| Formula | Functional | Nearest Mo neighbor distance in the transition-state geometry of the most favorable hop [angstrom] | Δz from the clean surface's topmost atom, at the saddle point of the hop with the lowest activation energy [angstrom] | q_Bader at the saddle point of the easiest hop [e] | abs(μ_spin) on the adatom (Hirshfeld, easiest-hop saddle) [μB] |
|---|---|---|---|---|---|
| silicon adatom on molybdenum (110) | r2SCAN+rVV10 | 2.41 | 1.89 | -0.25 | 0.00 |